At the r²SCAN+SOC level, La substituting for Y in Mg3Y3CuZnAl (P-6, No. 174) (1 in 9) (remark: doubtful: it includes the strain energy of another functional's geometry) shows a substitutional energy of 0.3 eV.
According to vdW-DF3-opt1, In substituting for Ge (site 4 of 4) in tin germanide Sn5Ge7 (P-4m2, No. 115) (1 in 14) has a substitutional energy of 0.3 eV.
At the DFT (PBEsol) level, Ta substituting for Sn in tin sulfide SnS2 (I4_1/amd, No. 141) (1 in 8) (remark: doubtful) shows a substitutional energy of -1.3 eV.
At the MACE-MPA-0 (machine-learned potential) level, Pt substituting for Pd (site 1 of 3) in Pd3Ni intermetallic (C2/m, No. 12) (1 in 24) shows a substitutional energy of -0.2 eV.
At the r²SCAN+D3(BJ) level, Tl substituting for In in AgCuInGaSe4 (I-4) (1 in 4) shows a substitutional energy of 1.1 eV.
At the r²SCAN+rVV10 level, Pb substituting for Ga (site 5 of 7) in Ga7AlTe4Se4 (P3m1, No. 156) (1 in 21) shows a substitutional energy of 1.7 eV.
At the DFT (PBEsol) level, Ga substituting for Mg (site 1 of 2) in high-pressure clinoenstatite (MgSiO3) (C2/c, No. 15) (1 in 12) shows a substitutional energy of 4.8 eV.
At the MACE-MPA-0 (machine-learned potential) level, Hf substituting for Al (site 2 of 2) in SrAl4O7 (C2/c) (1 in 8) shows a substitutional energy of 0.4 eV.
According to MACE-MPA-0 (machine-learned potential), Ir substituting for Fe (site 1 of 2) in orthorhombic FeSi2 (1 in 8) has a substitutional energy of -0.2 eV.
At the optB88-vdW level, Mg substituting for Cu in sodium copper hafnium selenide NaCuHf2Se5 (P2_1/m, No. 11) (1 in 4) (remark: doubtful: it includes the strain energy of another functional's geometry) shows a substitutional energy of -0.5 eV.
At the r2SCAN meta-GGA level, N substituting for O (3-fold site) in beta-CoSO4 (1 in 32) (remark: not the ground state) shows a substitutional energy of 4.2 eV.
According to rev-vdW-DF2, Sc substituting for Y in SrY2Sn9 intermetallic (P4/mmm, No. 123) (1 in 4) (remark: doubtful: it includes the strain energy of another functional's geometry) has a substitutional energy of 0.7 eV.
At the vdW-DF2 level, Li substituting for Zn (site 3 of 3) in magnesium cadmium zinc oxide Mg3Cd2Zn3O8 (Pm, No. 6) (1 in 6) (remark: doubtful: it includes the strain energy of another functional's geometry) shows a substitutional energy of 0.6 eV.
According to PET-OMat-S (machine-learned potential), Ti substituting for Y in YRuCu intermetallic (C2/m, No. 12) (1 in 12) has a substitutional energy of 0.7 eV.
According to r²SCAN+D3(BJ)+SOC, Br substituting for Se (site 3 of 4) in Cd2ZnSSe2 (Pm, No. 6) (1 in 8) (remark: doubtful: it includes the strain energy of another functional's geometry) has a substitutional energy of 0.9 eV.
At the N12 level, Co substituting for Fe in double perovskite Ca2FeSbO6 (1 in 4) (remark: not the ground state; doubtful: it includes the strain energy of another functional's geometry) shows a substitutional energy of 0.7 eV.
At the HSE06 hybrid DFT level, P substituting for S (next to 2 Ac, 1 La and 3 Rb) in Rb2AcLaS4 (P2/m) (1 in 16) (remark: doubtful: it includes the strain energy of another functional's geometry) shows a substitutional energy of 3.4 eV.
At the DFT-LDA level, Pb substituting for Ag in chalcopyrite AgAlS2 (I-42d) (1 in 8) (remark: doubtful: it includes the strain energy of another functional's geometry) shows a substitutional energy of 2.0 eV.
At the DFT (PBEsol) level, Ru substituting for Ir in CrIr3 (Pm-3m) (1 in 24) (remark: doubtful) shows a substitutional energy of 0.3 eV.
According to HSE06 hybrid DFT, Zn substituting for Co (site 1 of 2) in G-phase Ti6Co7Al16 (1 in 7) has a substitutional energy of 0.8 eV.
According to DFT (PBEsol), Zn substituting for Mg in LiNbO3-type MgTiO3 (1 in 8) has a substitutional energy of 2.9 eV.
According to DFT (PBEsol), Al substituting for Sn (9-fold site) in lanthanum tin oxide La10Sn4O3 (I4/mmm, No. 139) (1 in 8) has a substitutional energy of 1.4 eV.
At the vdW-DF3-opt2 level, Bi substituting for Se in 1T-SnSe2 (P-3m1) (1 in 18) (remark: doubtful: it includes the strain energy of another functional's geometry) shows a substitutional energy of 1.4 eV.
According to SevenNet-0 (machine-learned potential), Sb substituting for Si in calcium aluminum silicide CaAlSi (I4_1md, No. 109) (1 in 10) has a substitutional energy of -0.1 eV.